Compound & Case & Method & Remark & Result \\
\hline
a-In–Ga–Zn–O with cation ratio In:Ga:Zn = 1:4:1 & O atom (bonded to 2 Ga and 1 Zn; 3.65 Å from the defect) at an O vacancy holding two H (charge +2; as one H on metal and a hydroxyl; the missing O was bonded to 1 In, 1 Ga and 1 Zn; nearest metals Ga at 2.1 Å, Zn at 2.2 Å, In at 2.7 Å, Ga at 2.8 Å and Zn at 3.1 Å) & LAK on r²SCAN geometries & such values missed their lab check; a learned potential made the glass & ¹⁷O quadrupole coupling C_Q (eQV_zz/h) 5.04 MHz \\
an extra Sb atom in hydrogenated amorphous silicon carbide (SiC:H) with 42% H & charge -1, Fermi level at mid-gap, mean over cells' lowest sites & PBEsol on r²SCAN geometries & not checked against measurements; the glass is a bond-switching model & solution energy with respect to elemental bulk Sb 2.14 eV; solution energy referenced to the isolated Sb atom -0.96 eV \\
a-In–Ga–Zn–O with cation ratio In:Ga:Zn = 2:1:1 & O atom (neighbours In at 2.05 Å (which has 5 O), In at 2.12 Å (5 O), In at 2.13 Å (6 O)), undefected host, quenched structure no. 6, broadening width 1 eV, energies corrected to reproduce the experimental peak in ZnO & LAK with a full core hole on r²SCAN geometries & such values missed their lab check; a learned potential made the glass & rising-edge energy at 0.25 Mb in the O K-edge absorption spectrum 531.27 eV; center of mass of the O K-edge XAS spectrum between 528 and 548 eV 538.16 eV; position of the 1st of 4 absorption peaks at the O K edge 532.6 eV; E_peak (O K-edge XAS, 2nd of 4 peaks) 537.1 eV; energy of the 3rd of 4 absorption maxima at the oxygen K edge 540.3 eV; O K-edge XANES peak energy (peak 4 of 4) 544.6 eV \\
added Sc atom in organosilicate glass (SiCOH), methyl-to-silicon ratio 2:3 & EF − E_VBM = Eg/2 & PBEsol on r²SCAN geometries & not checked against measurements; the glass is a bond-switching model; a higher charge may be more stable & lowest-energy charge state 1 e \\
a-In-Ga-O (cation ratio In:Ga = 2:1) & O atom (of a hydroxyl; neighbours In at 2.15 Å (which has 6 O), In at 2.16 Å (6 O); H at 0.969 Å; 0.97 Å from the defect) at interstitial H (charge +1; as a hydroxyl; nearest metals In at 2.5 Å, In at 2.6 Å, In at 2.8 Å, Ga at 2.9 Å and In at 3.0 Å) & LAK ΔSCF on r²SCAN geometries & a learned potential made the glass; includes a lasting rearrangement of the glass; without the cell's charged background, about 0.2 eV higher per unit of positive charge & O 1s core-level binding energy shift relative to the O average in the defect-free film 1.71 eV \\
pristine tungsten (110) substrate & surface W atom (bonded to H and 10 W; level with the adsorbate-free surface's top heavy atom) beside intact adsorbed SiMe3(NEt2), 0.88 nm⁻² coverage & r²SCAN ΔSCF on r²SCAN+rVV10 geometries & its lab check passed, but had no case like this & binding energy of the W 4f7/2 photoemission line (zero at the Fermi level, calibrated using one measured line) 31.14 eV; W 4f7/2 binding energy shift relative to the substrate peak -0.25 eV; initial-state component of the W 4f7/2 binding energy shift with respect to the substrate line -0.08 eV; final-state contribution to the W 4f7/2 core-level shift relative to the substrate peak -0.17 eV \\
bare (101̄0) surface of wurtzite ZnO & ligand transfer O* + BF3 → O-BF2* + F*, which hands F to a top Zn atom (originally bonded to 3 O), in-plane supercell area: 1.34 nm2 & transition-state theory on RPBE//r²SCAN+rVV10 & not checked against measurements; a higher saddle may lie on the way; the saddle covers only a later part of the step & log10 of the rate coefficient in s⁻¹ for crossing the activation barrier from the adsorbed state, 150 °C 8.9; log10 of the rate coefficient in s⁻¹ for crossing the activation barrier from the adsorbed state, 250 °C 9.7; log10 of the rate coefficient in s⁻¹ for crossing the activation barrier from the adsorbed state, 350 °C 10.3 \\
the reaction HfHCpCl2* → HfHCpCl* + Cl* on Hf/N-terminated HfN(100) & - & harmonic transition-state theory on rev-vdW-DF2 & this method missed its lab check on barriers & base-10 logarithm of the forward reaction rate constant in s⁻¹ at 200 °C 8.9; base-10 logarithm of the forward reaction rate constant in s⁻¹ at 300 °C 9.6; base-10 logarithm of the forward reaction rate constant in s⁻¹ at 400 °C 10.0; log10 of the reverse rate coefficient in s⁻¹ per surface site at 300 °C, for unit coverages of the reacting species 10.1 \\
one Hf atom on free-standing monolayer 1H-MoTe2 with O in place of one Te of the upper face & where it lands from above & r²SCAN+rVV10 & this method missed its lab check; the atom pulls one of the sheet's from its place & height above the mid-plane of the sheet 1.27 Å \\
CH₂CN(ads) → CHCN(ads) + H(ads) on CoSi₂(110) with mixed Co/Si termination & - & rev-vdW-DF2 & not checked against measurements & ΔrE for separately adsorbed species 0.22 eV \\
IrF adsorbed on Ir(100) & - & rev-vdW-DF2 & - & q_ads (Bader) -0.15 e; ΔΦ upon adsorption (1 adsorbate per 1.19 nm²) 0.23 eV; highest-frequency harmonic mode of the adsorbate 626 cm^-1 \\
zinc-blende gallium phosphide & tantalum atom occupying a gallium lattice site, charge 0, spin 1, about Td symmetry, nucleus: Ga with 4 P at 2.36 Å, 7.72 Å from the atom with the most spin, mean of 12 alike & DD-PBE0 on HSE06 geometries & the isotropic part lacks core polarization & ⁶⁹Ga isotropic hyperfine coupling 3.66 MHz; ⁶⁹Ga anisotropic hyperfine parameter b (A∥ = a + 2b) 0.18 MHz \\